Simulation summary

Q: What does r²SCAN give for LaOBiTe2 [P4/nmm]?
A: The lattice constant a is 4.298 Å, the lattice constant c is 16.03 Å, the density is 6.944 g/cm³, the mean distance to the nearest neighbour is 2.738 Å and the shortest distance between two atoms is 2.433 Å.

Task: estimate the PBE result for a (010) slab of GeSiO4 [Cmmm] (6.2 Å thick layer).
Answer: surface energy 0.65 J/m²

Task: estimate the r²SCAN result for a neutral platinum vacancy defect (VPt) in Pt-Ga compound Pt3Ga7 [Im-3m] (40-site supercell).
Answer: density of states within about 0.4 eV of the Fermi level 0.219 states/eV per atom

Q: What does PBEsol give for a (111) slab of L12 Pt3Fe [Pm-3m] (6.7 Å thick layer) (remark: not the ground state)?
A: The calculated band gap is 0.00 eV.